| Crystal | Case | Method | Smallest bonded Al–Ni distance [Å] | Maximum Al–Ni bond length [Å] | Al-Al bond distance [Å] | Al–N(ads) bond length [Å] |
|---|---|---|---|---|---|---|
| clean NiAl(110) | surface Al atom (bonded to 6 Ni and 2 Al, and to N of the adsorbate; 0.3 Å above the adsorbate-free surface's top heavy atom) beside intact adsorbed NMe3, adsorbed at a surface density of 1.08 × 10¹⁴ per cm² | r2SCAN+rVV10 | 2.52 | 2.80 | 2.89 | 2.20 |